First-principles data

monoclinic GeNi2Si (space group P2_1/m) was studied in DFT (PBE), where its formation energy equals -0.40 eV per atom.

Within MACE-MPA-0 (machine-learned potential), monoclinic NbS5Ta (space group P2/m) is found to have a formation energy of -0.61 eV per atom.

tetragonal hafnium silicon selenide (space group P4/nmm) was studied in DFT (PBE) (remark: doubtful: it includes the strain energy of another functional's geometry), where its formation energy equals -0.99 eV per atom.

Within DFT (PBEsol), LiInAsCl (space group R3m) is found to have a formation energy of -0.85 eV per atom.

Within r2SCAN meta-GGA, orthorhombic O8Si3Sn (space group Pmm2) (remark: doubtful: it includes the strain energy of another functional's geometry) is found to have a formation energy of -2.47 eV per atom.

Within DFT-LDA, monoclinic CrTaTe4 (space group P2/m) is found to have a formation energy of -0.19 eV per atom.

hexagonal Pb3Zn (space group P6_3/mmc) was studied in SevenNet-l3i5 (machine-learned potential), where its formation energy equals 0.10 eV per atom.

Within DFT (PBEsol), monoclinic As2In7N2P3 (space group Cm) is found to have a formation energy of -0.06 eV per atom.

rhombohedral AsGaInP (space group R3m) was studied in PET-OMat-S (machine-learned potential), where its formation energy equals -0.29 eV per atom.

Within optB88-vdW, trigonal S3SeTa2 (space group P3m1) is found to have a formation energy of -1.17 eV per atom.

trigonal Rh3Ru7 (space group P3m1) was studied in PET-OMat-S (machine-learned potential), where its formation energy equals -0.01 eV per atom.

Within r2SCAN meta-GGA, orthorhombic C2Ge2HfSi3 (space group Pmm2) (remark: doubtful: it includes the strain energy of another functional's geometry) is found to have a formation energy of 0.16 eV per atom.

trigonal Bi4SeTe (space group P-3m1) was studied in r²SCAN+D3(BJ), where its formation energy equals -0.15 eV per atom.

Within DFT (PBE), Ta2WN3 (space group P-6) is found to have a formation energy of -0.75 eV per atom.

Within AM05, orthorhombic Ge4Ir5Ni3 (space group Pmm2) (remark: doubtful: it includes the strain energy of another functional's geometry) is found to have a formation energy of -0.13 eV per atom.

TaSi5C5Sn (space group P3m1) was studied in rSCAN (remark: doubtful: it includes the strain energy of another functional's geometry), where its formation energy equals 0.15 eV per atom.

trigonal NbS4Ta (space group P-3m1) was studied in PBE+D3(BJ), where its formation energy equals -1.16 eV per atom.

hexagonal ReSSe (space group P6_3mc) was studied in PET-MAD-S 1.6 (machine-learned potential) (remark: doubtful: it includes the strain energy of another functional's geometry), where its formation energy equals -0.20 eV per atom.

In the lab, HfC (Fm-3m) shows a formation enthalpy of -225.9 kJ/mol (cubic, 298 K). Within r2SCAN meta-GGA, rocksalt hafnium carbide (remark: doubtful: it includes the strain energy of another functional's geometry) is found to have a formation energy of -1.13 eV per atom.

cubic C3NZr4 (space group Pm-3m) was studied in SevenNet-0 (machine-learned potential), where its formation energy equals -1.11 eV per atom.

Within PBE+U, rhombohedral FeNi2O6Te (space group R3) is found to have a formation energy of -1.40 eV per atom.

Li2NbBiO6 (space group R-3) was studied in DFT (PBE) (remark: doubtful: it includes the strain energy of another functional's geometry), where its formation energy equals -1.86 eV per atom.

Within DFT (PBE), PbCdSSe (space group Pmm2) is found to have a formation energy of -0.47 eV per atom.

In the lab, SnSe (Pnma) shows a formation enthalpy of -0.471 eV/atom (298 K, hot-zone calorimetry). rock-salt SnSe (space group Fm-3m) was studied in DFT (PBE) (remark: doubtful: it includes the strain energy of another functional's geometry), where its formation energy equals -0.43 eV per atom.